HSE06@PBE run on Sb₂Se₂Te [No. 160], 2D sheet, 2L finished: calculated smallest direct gap = 0.628 eV
PBE0@PBE run on Bi₂Sb₂Se₃Te₃ [No. 2], neutral Bi antisite on the Sb site, periodic cell with 30 atoms (remark: doubtful: the k-points may have missed a band edge, or a crossing of bands) finished: calculated widest gap near the Fermi level = 0.488 eV, calculated gap between filled and empty levels = 0.488 eV
HSE06 run on ordered Sn₀.₃Ge₀.₄Si₀.₃ [No. 8] finished: calculated gap between filled and empty levels = 0.041 eV
SevenNet-l3i5 (machine-learned potential) run on IrSi [No. 198], (001) surface plane, 7.1 Å slab finished: surface energy = 0.97 J/m²